First-principles data

regular Zn-O bonding site near the all-amorphous interface of HfO2 on InGa3Zn2O8 (0.3 Å into the amorphous HfO2 from interface 1, total charge 0, reaction: Zn-O + H2 → Zn-H + H-O) was studied in r²SCAN (remark: one path at one site in one model; the bonds that change differ from those named; the end differs between HSE06 and r2SCAN; not checked against measurements), where its ETS − EFS equals 0.18 eV and its EFS − EIS equals -0.12 eV.